BaSrW₂O₆ in P4/mmm
functional: GGA-PBEsol
enthalpy of formation: -2.48 eV atom⁻¹

CsLuSeS in P2₁/m, periodic 2/2 multilayer
functional: r²SCAN
enthalpy of formation: -2.02 eV atom⁻¹

InSbTe₃, 2D sheet
functional: PET-OMAD-S (machine-learned potential)
remark: doubtful: it includes the strain energy of another functional's geometry
enthalpy of formation: -0.16 eV atom⁻¹

Cr3Si-type Nb₃Sb
functional: PET-OMAD-S (machine-learned potential)
enthalpy of formation: -0.33 eV atom⁻¹

CdMg₃Se₂S₂ in Cm, periodic 1/1 multilayer
functional: TPSS
enthalpy of formation: -1.21 eV atom⁻¹

Ba₆PNBi₂ in P3̄m1, periodic 1/1 multilayer
functional: PBE+D4
enthalpy of formation: -0.84 eV atom⁻¹

SnPbSeS in P4/mmm
functional: GGA-PBE
enthalpy of formation: -0.48 eV atom⁻¹

double perovskite Ba₂ZnMoO₆
functional: LDA
enthalpy of formation: -2.72 eV atom⁻¹

Cu₂ScAlO₄ in P3̄m1, periodic 1/1 multilayer
functional: LDA
remark: doubtful: it includes the strain energy of another functional's geometry
enthalpy of formation: -2.42 eV atom⁻¹

TaS₂, 2D sheet
functional: PBE+D3(BJ)
enthalpy of formation: -1.06 eV atom⁻¹

WSiC₂ in I4̄2d
functional: PET-OMAD-S (machine-learned potential)
enthalpy of formation: 0.43 eV atom⁻¹

YScIn₂Al₂N₆ in P3m1, periodic 2/2 multilayer
functional: SevenNet-0 (machine-learned potential)
enthalpy of formation: -0.80 eV atom⁻¹

YAgMg in P6₃/mmc
functional: r²SCAN
enthalpy of formation: -0.21 eV atom⁻¹

HfNbVTiSi₈ in Amm2, periodic 2/2 multilayer
functional: SevenNet-l3i5 (machine-learned potential)
enthalpy of formation: -0.50 eV atom⁻¹

Pb₂HfZrO₆ in P4mm, periodic 2/2 multilayer
functional: SevenNet-l3i5+D3(BJ) (machine-learned potential)
enthalpy of formation: -2.55 eV atom⁻¹

TaVCo₆ in Cmme, periodic 2/2 multilayer
functional: GGA-PBEsol
enthalpy of formation: -0.16 eV atom⁻¹

AlGaAsSb in Pm, periodic 3/3 multilayer
functional: LDA
enthalpy of formation: -0.21 eV atom⁻¹

Cu₃TeSe in P4mm, periodic 1/1 multilayer
functional: GGA-PBE
enthalpy of formation: -0.07 eV atom⁻¹

CoTe₂, 2D sheet
functional: PW91
remark: doubtful: it includes the strain energy of another functional's geometry
enthalpy of formation: -0.14 eV atom⁻¹

Ti₂MoWC₂ in P3m1, periodic 1/1 multilayer
functional: BLYP
remark: doubtful: it includes the strain energy of another functional's geometry
enthalpy of formation: -0.50 eV atom⁻¹

AgAlSeS in I212121, 1 + 1 superlattice
functional: GGA-PBEsol
enthalpy of formation: -0.66 eV atom⁻¹

α-MgSO₄
functional: TPSS
remark: doubtful: it includes the strain energy of another functional's geometry
enthalpy of formation: -1.92 eV atom⁻¹
experimental value: formation enthalpy -1284.9 kJ/mol (298 K)

KLaHfSnO₆ in P4/mmm, periodic 2/2 multilayer
functional: MACE-MPA-0+D3(BJ) (machine-learned potential)
enthalpy of formation: -2.96 eV atom⁻¹

Ti₄Al₂BiSb in Pmm2, periodic 2/2 multilayer
functional: LDA
enthalpy of formation: -0.22 eV atom⁻¹

In₂AlGaAsSb₃ in Pmm2, periodic 1/1 multilayer
functional: GGA-PBE
enthalpy of formation: -0.17 eV atom⁻¹

Cd₃SSe₂ in Imm2
functional: PET-OMAD-S+D3(BJ) (machine-learned potential)
enthalpy of formation: -0.54 eV atom⁻¹

Mn₂NiCuBiSb in Pmm2, periodic 1/1 multilayer
functional: GGA-PBE
remark: doubtful: it includes the strain energy of another functional's geometry
enthalpy of formation: 0.06 eV atom⁻¹

In2NAs in P3m1
functional: GGA-PBEsol
enthalpy of formation: 0.12 eV atom⁻¹

VO₂(R)
functional: GGA-PBEsol
enthalpy of formation: -2.37 eV atom⁻¹
experimental value: formation enthalpy -713 kJ/mol (tetragonal)

Au2AlPbO4 in P-3m1, 1 + 1 superlattice
functional: TPSS
remark: doubtful: it includes the strain energy of another functional's geometry
enthalpy of formation: -1.05 eV atom⁻¹

TiGaAl₂Sb₂As₂ in Pmm2, periodic 4/4 multilayer
functional: PET-OMat-S (machine-learned potential)
enthalpy of formation: -0.17 eV atom⁻¹

Sr2MgZnF8 in P4/mmm, 1 + 1 superlattice
functional: GGA-PBEsol
enthalpy of formation: -3.27 eV atom⁻¹